Calculated properties

- Be₄AuCu in F4̄3m, No. 216: DFT-r2SCAN atomic volume 9.8 Å³/atom
- Sn₇Co₂Ca₆ in C2/m, No. 12: DFT-r2SCAN Co 3d electron count per atom (filled states) 7.9, occupied Co 3d band centre relative to E_F -2.06 eV, Sn 5s electron count per atom (filled states) 1.6, occupied Sn 5s band centre relative to E_F -7.28 eV, Sn 5p electron count per atom (filled states) 3.5, occupied Sn 5p band centre relative to E_F -2.15 eV